Calculated properties

| Formula | System | Theory | Remark | Result |
|---|---|---|---|---|
| gaseous Si(CH2tBu)Cl3 | name: trichloro(neopentyl)silane | G0W0@ωB97X-D3(BJ)//ωB97X-D3(BJ) | - | vertical ionization energy from occupied level 1 (counted from the HOMO, degenerate levels as one) 11.0 eV; vertical ionization energy from occupied level 2 (counted from the HOMO, degenerate levels as one) 11.7 eV; vertical ionization energy from occupied level 3 (counted from the HOMO, degenerate levels as one) 11.8 eV; vertical ionization energy from occupied level 4 (counted from the HOMO, degenerate levels as one) 12.1 eV; vertical ionization energy from occupied level 5 (counted from the HOMO, degenerate levels as one) 12.2 eV; vertical ionization energy from occupied level 6 (counted from the HOMO, degenerate levels as one) 12.5 eV |
| gaseous W(NH3) | name: amminetungsten | G0W0@ωB97X-D3(BJ)//ωB97X-D3(BJ) | not checked against measurements | vertical ionization energy from occupied level 1 (counted from the HOMO, degenerate levels as one) 5.3 eV; vertical ionization energy from occupied level 2 (counted from the HOMO, degenerate levels as one) 6.7 eV; vertical ionization energy from occupied level 3 (counted from the HOMO, degenerate levels as one) 7.2 eV; vertical ionization energy from occupied level 4 (counted from the HOMO, degenerate levels as one) 7.2 eV; vertical ionization energy from occupied level 5 (counted from the HOMO, degenerate levels as one) 14.2 eV; vertical ionization energy from occupied level 6 (counted from the HOMO, degenerate levels as one) 18.5 eV |
| gaseous Ir(Me-amd)(CO) | name: carbonyl(N,N'-dimethylacetamidinato)iridium | G0W0@ωB97X-D3(BJ)//ωB97X-D3(BJ) | not checked against measurements | vertical ionization energy from occupied level 1 (counted from the HOMO, degenerate levels as one) 7.0 eV; vertical ionization energy from occupied level 2 (counted from the HOMO, degenerate levels as one) 7.1 eV; vertical ionization energy from occupied level 3 (counted from the HOMO, degenerate levels as one) 7.9 eV; vertical ionization energy from occupied level 4 (counted from the HOMO, degenerate levels as one) 8.9 eV; vertical ionization energy from occupied level 5 (counted from the HOMO, degenerate levels as one) 9.1 eV; vertical ionization energy from occupied level 6 (counted from the HOMO, degenerate levels as one) 10.9 eV |
| gaseous Zr(OtBu)3 | name: tris(tert-butoxo)zirconium | G0W0@ωB97X-D3(BJ)//ωB97X-D3(BJ) | not checked against measurements | vertical ionization energy from occupied level 1 (counted from the HOMO, degenerate levels as one) 5.9 eV; vertical ionization energy from occupied level 2 (counted from the HOMO, degenerate levels as one) 9.8 eV; vertical ionization energy from occupied level 3 (counted from the HOMO, degenerate levels as one) 10.2 eV; vertical ionization energy from occupied level 4 (counted from the HOMO, degenerate levels as one) 12.4 eV; vertical ionization energy from occupied level 5 (counted from the HOMO, degenerate levels as one) 13.0 eV; vertical ionization energy from occupied level 6 (counted from the HOMO, degenerate levels as one) 13.1 eV |
| gaseous nPrOH | name: 1-propanol | G0W0@ωB97X-D3(BJ)//ωB97X-D3(BJ) | - | vertical ionization energy from occupied level 1 (counted from the HOMO, degenerate levels as one) 10.8 eV; vertical ionization energy from occupied level 2 (counted from the HOMO, degenerate levels as one) 12.0 eV; vertical ionization energy from occupied level 3 (counted from the HOMO, degenerate levels as one) 12.5 eV; vertical ionization energy from occupied level 4 (counted from the HOMO, degenerate levels as one) 12.8 eV; vertical ionization energy from occupied level 5 (counted from the HOMO, degenerate levels as one) 13.6 eV; vertical ionization energy from occupied level 6 (counted from the HOMO, degenerate levels as one) 14.9 eV |
| gaseous Ti(NHMe)4 | name: tetrakis(methylamido)titanium | G0W0@ωB97X-D3(BJ)//ωB97X-D3(BJ) | not checked against measurements | vertical ionization energy from occupied level 1 (counted from the HOMO, degenerate levels as one) 8.3 eV; vertical ionization energy from occupied level 2 (counted from the HOMO, degenerate levels as one) 8.6 eV; vertical ionization energy from occupied level 3 (counted from the HOMO, degenerate levels as one) 9.0 eV; vertical ionization energy from occupied level 4 (counted from the HOMO, degenerate levels as one) 11.4 eV; vertical ionization energy from occupied level 5 (counted from the HOMO, degenerate levels as one) 13.7 eV; vertical ionization energy from occupied level 6 (counted from the HOMO, degenerate levels as one) 14.0 eV |
| gaseous MnOBr | name: bromooxomanganese | G0W0@ωB97X-D3(BJ)//ωB97X-D3(BJ) | not checked against measurements; spin-contaminated | vertical ionization energy from occupied level 1 (counted from the HOMO, degenerate levels as one) 10.3 eV; vertical ionization energy from occupied level 2 (counted from the HOMO, degenerate levels as one) 10.7 eV; vertical ionization energy from occupied level 3 (counted from the HOMO, degenerate levels as one) 10.9 eV; vertical ionization energy from occupied level 4 (counted from the HOMO, degenerate levels as one) 11.2 eV; vertical ionization energy from occupied level 5 (counted from the HOMO, degenerate levels as one) 11.5 eV; vertical ionization energy from occupied level 6 (counted from the HOMO, degenerate levels as one) 11.8 eV |
| gaseous Si(CH2tBu)F3 | name: trifluoro(neopentyl)silane | G0W0@ωB97X-D3(BJ)//ωB97X-D3(BJ) | - | vertical ionization energy from occupied level 1 (counted from the HOMO, degenerate levels as one) 11.6 eV; vertical ionization energy from occupied level 2 (counted from the HOMO, degenerate levels as one) 12.1 eV; vertical ionization energy from occupied level 3 (counted from the HOMO, degenerate levels as one) 13.0 eV; vertical ionization energy from occupied level 4 (counted from the HOMO, degenerate levels as one) 13.5 eV; vertical ionization energy from occupied level 5 (counted from the HOMO, degenerate levels as one) 14.3 eV; vertical ionization energy from occupied level 6 (counted from the HOMO, degenerate levels as one) 14.6 eV |
| gaseous RuH4 | name: ruthenium tetrahydride | G0W0@ωB97X-D3(BJ)//ωB97X-D3(BJ) | not checked against measurements | vertical ionization energy from occupied level 1 (counted from the HOMO, degenerate levels as one) 8.8 eV; vertical ionization energy from occupied level 2 (counted from the HOMO, degenerate levels as one) 10.7 eV; vertical ionization energy from occupied level 3 (counted from the HOMO, degenerate levels as one) 11.9 eV; vertical ionization energy from occupied level 4 (counted from the HOMO, degenerate levels as one) 12.8 eV |
| gaseous TiCp(OMe) | name: (cyclopentadienyl)(methoxo)titanium | G0W0@ωB97X-D3(BJ)//ωB97X-D3(BJ) | not checked against measurements | vertical ionization energy from occupied level 1 (counted from the HOMO, degenerate levels as one) 6.1 eV; vertical ionization energy from occupied level 2 (counted from the HOMO, degenerate levels as one) 7.0 eV; vertical ionization energy from occupied level 3 (counted from the HOMO, degenerate levels as one) 9.0 eV; vertical ionization energy from occupied level 4 (counted from the HOMO, degenerate levels as one) 10.2 eV; vertical ionization energy from occupied level 5 (counted from the HOMO, degenerate levels as one) 13.2 eV; vertical ionization energy from occupied level 6 (counted from the HOMO, degenerate levels as one) 13.2 eV |
| gaseous AlH3(PMe3) | name: trihydrido(trimethylphosphine)aluminium | G0W0@ωB97X-D3(BJ)//ωB97X-D3(BJ) | - | vertical ionization energy from occupied level 1 (counted from the HOMO, degenerate levels as one) 10.0 eV |
| gaseous LaFCl2 | name: dichlorofluorolanthanum | G0W0@ωB97X-D3(BJ)//ωB97X-D3(BJ) | not checked against measurements | vertical ionization energy from occupied level 1 (counted from the HOMO, degenerate levels as one) 11.4 eV; vertical ionization energy from occupied level 2 (counted from the HOMO, degenerate levels as one) 11.6 eV; vertical ionization energy from occupied level 3 (counted from the HOMO, degenerate levels as one) 11.8 eV; vertical ionization energy from occupied level 4 (counted from the HOMO, degenerate levels as one) 12.2 eV; vertical ionization energy from occupied level 5 (counted from the HOMO, degenerate levels as one) 14.1 eV; vertical ionization energy from occupied level 6 (counted from the HOMO, degenerate levels as one) 23.4 eV |